DFT results

We ran r²SCAN on Ge3C in R-3m (+0.8% biaxial strain in the (0001) plane) and found that its lowest optical phonon at the zone centre (negative if imaginary) is 56.84 cm⁻¹.

When TeSe₃O₁₂ in #3 ([001]–[010] shear strain: +4.5%) is calculated with r²SCAN, the lowest optical phonon at the zone centre (negative if imaginary) is 76.81 cm⁻¹, the mean electronic relative permittivity is 4.479 and the long-wavelength refractive index (mean over directions) is 2.116.

We ran GGA-PBEsol on In₂NSb in #156 (cell parameters taken from In₂NAs) and found that its lowest optical phonon at the zone centre (negative if imaginary) is -34.85 cm⁻¹.

When CuIr₂ScB₂ in #65 is calculated with GGA-PBEsol, the lowest optical phonon at the zone centre (negative if imaginary) is 64.62 cm⁻¹.

When KLiCu2Br4 in I222 (+1% uniaxial strain along [010]) is calculated with GGA-PBEsol, the lowest optical phonon at the zone centre (negative if imaginary) is 27.61 cm⁻¹.

When Pt₂Cs₄S₂TeSe in #8 (at 4 GPa) is calculated with GGA-PBEsol, the lowest optical phonon at the zone centre (negative if imaginary) is 38.87 cm⁻¹.

We ran r²SCAN on RbCs₃As₄H₄ in #1 (at 2 GPa) and found that its lowest optical phonon at the zone centre (negative if imaginary) is 43.20 cm⁻¹.

We ran PET-OMat-S (machine-learned potential) on 4H-germanium ([112̄0] axis strained by -2.4%, remaining dimensions unchanged) and found that its lowest optical phonon at the zone centre (negative if imaginary) is 45.99 cm⁻¹.

When Al₂SrTe₄ in #125 (-1% equibiaxial strain in (110)) is calculated with GGA-PBEsol, the lowest optical phonon at the zone centre (negative if imaginary) is 39.05 cm⁻¹.

We ran GGA-PBEsol on NiCu3Ag2 in P-3m1 and found that its lowest optical phonon at the zone centre (negative if imaginary) is 50.37 cm⁻¹.

When GaHf₂C in #166 (-1.5% strain applied along the [112̄0] axis) is calculated with r²SCAN, the lowest optical phonon at the zone centre (negative if imaginary) is 117.7 cm⁻¹.

We ran GGA-PBEsol on Ti₂WTa₂ in #107 and found that its lowest optical phonon at the zone centre (negative if imaginary) is 69.71 cm⁻¹.